Ag$_{6}$AuIn$_{4}$Ni [No. 8] by revTPSS (remark: doubtful: it includes the strain energy of another functional's geometry) → enthalpy of mixing ΔH$_{mix}$ from the Pm end members NiAg$_{3}$In$_{2}$ and AuAg$_{3}$In$_{2}$ 0.945 meV/atom